crystal, system, theory, remark, result
SiO2/Si3N4 stack, "N vacancy (charge 0; spin moment 1 μB; 6.2 Å into the amorphous Si3N4 from the interface; nearest its centre are N at 1.0 Å, Si at 1.9 Å and Si at 2.1 Å) in a stack", PBEsol on HSE06 geometries, atoms' shifts narrowly missed their lab check; one small model of the interface, "defect-induced N 1s core-level binding energy shift (initial-state approximation, single atom at 3.3 Å from the defect centre, higher-valued of 2 groups there) 0.07 eV; defect-induced initial-state ΔEB(N 1s) for one atom at a distance of 3.4 Å from the defect center 0.47 eV; initial-state ΔBE(Si 2p) due to the defect (single atom, lower ΔBE of 2 site types 3.4 Å from defect center) -0.03 eV; defect-induced Si 2p core-level binding energy shift (initial-state approximation, single atom at 3.4 Å from the defect centre, higher-valued of 2 groups there) 0.13 eV"
sandwich of non-crystalline SiO2 between TiN(001) slabs (oxygen content raised by 1.7 atoms per nm²), "O on N's site (in the electrode's outer plane; nearest its centre are O at 0.0 Å, Ti at 2.1 Å and Ti at 2.2 Å) in a stack", PBEsol on r2SCAN geometries, atoms' shifts narrowly missed their lab check; one small model of the interface, mean initial-state N 1s core-level shift (CLS) in binding energy due to the defect for 3 atoms at 3.0 Å from its centre 0.03 eV; defect-induced initial-state ΔEB(O 1s) for one atom at a distance of 3.0 Å from the defect center -0.01 eV; defect-induced initial-state ΔEB(O 1s) for one atom at a distance of 3.2 Å from the defect center 0.06 eV; defect-induced initial-state ΔEB(Ti 2p) for one atom at a distance of 3.6 Å from the defect center 0.02 eV